Calculated properties

HSE06 hybrid DFT run on Co2AgAl [P3m1] (remark: doubtful: the run may have ended in a false, metastable or unconverged electronic or spin state) finished: lowest zone-center optical phonon frequency (negative if imaginary) = -257.1 cm⁻¹
r2SCAN meta-GGA run on RbNiSbF6 [P3] finished: lowest zone-center optical phonon frequency (negative if imaginary) = 74.25 cm⁻¹
DFT (PBEsol) run on Ti3NiRh2 [P4/mmm] finished: lowest zone-center optical phonon frequency (negative if imaginary) = 69.63 cm⁻¹
MACE-MPA-0 (machine-learned potential) run on Ir2CdGa [P4/mmm] (remark: doubtful: it relaxed to a cell whose proportions differ from the given one's by over 8%) finished: lowest zone-center optical phonon frequency (negative if imaginary) = 71.62 cm⁻¹
DFT (PBEsol) run on Ga3BP3As [Amm2], on the lattice of Ga3BP3Sb finished: lowest zone-center optical phonon frequency (negative if imaginary) = 82.64 cm⁻¹
optB88-vdW run on Pb2SeTe [Pmm2] finished: lowest zone-center optical phonon frequency (negative if imaginary) = -29.14 cm⁻¹
r2SCAN meta-GGA run on YCd2SbO6 [R3] finished: lowest zone-center optical phonon frequency (negative if imaginary) = 89.42 cm⁻¹, average high-frequency dielectric constant = 4.175, static refractive index n(0) averaged over directions = 2.043, signed birefringence (nε − nω) = -0.054
DFT (PBEsol) run on Cd4MgSe5 [R-3m] finished: lowest zone-center optical phonon frequency (negative if imaginary) = -35.81 cm⁻¹